DFT results

Within HSE06 on r2SCAN geometries, an In atom (with a share of the trapped electrons; neighbours O at 2.11, 2.12 and 2.18 Å; nearest metal In at 2.67 Å; 2.66 Å from the defect) at interstitial H (charge -1; as a hydroxyl; nearest metals Ga at 2.6 Å, In at 2.7 Å, In at 2.7 Å, In at 2.9 Å and Zn at 3.0 Å) in low-density amorphous InGaZnO$_4$ (5.24 g/cm³) (remark: such values missed their lab check, which had only other elements; a learned potential made the glass; metals trap two of the electrons, and in HSE06 such forms are almost never as stable as charge +1; includes a lasting rearrangement of the glass) is found to have a ¹¹⁵In NQCC (C_Q) of -397 MHz and an asymmetry parameter of the nuclear quadrupole interaction of 0.62.